We ran harmonic transition-state theory on optB88-vdW//rev-vdW-DF2 on the reaction Si2H6* → 2 SiH3* on Mo(110) precovered with 10.7 O per nm² (1.12 nm² cell) (remark: the same calculation in rev-vdW-DF2 missed its lab check on clean surfaces' barriers; the layer has a lower arrangement that the search missed; the layer rearranges into a higher form than its reference, and a lower one may exist) and found that its base-10 logarithm of the reaction probability per incident gas molecule at 300 °C, if not blocked by the layer is -2.3.
When the reaction Ru(EtCp)(dmpd)* → Ru(dmpd)* + (EtCp)* on Ru(0001) precovered with 0.6 dmpd per nm² (1.59 nm² cell, dmpd: 2,4-dimethylpentadienyl) is calculated with harmonic transition-state theory on optB88-vdW//rev-vdW-DF2 (remark: the same calculation in rev-vdW-DF2 missed its lab check on clean surfaces' barriers; any barrier to entering the layer is left out; DFT didn't follow the whole path; the saddle is mainly another motion than the bond's breaking; may be too fast, as any rise to the separated fragments isn't counted), the base-10 logarithm of the reaction probability per incident gas molecule at 300 °C, if not blocked by the layer is -3.0.